Calculated properties

According to HSE06-D3(BJ)//r2SCAN+rVV10 with a CCSD(T) cluster correction, the etch step (*O)3SiF + H2O(g) → (*O)2SiF(OH) + *OH (H2O breaking the Si-O back bond) on low quartz SiO2(10-10) with 7.6 vicinal silanols per square nanometre (in-plane cell area of 1.31 nm²) (remark: r2SCAN+rVV10 missed its lab check on barriers) has a barrier height ΔE‡ above the adsorbed pre-reaction complex of 1.83 eV, an energy of the transition state with respect to the infinitely separated reactants of 1.06 eV and a reverse activation energy of 1.23 eV.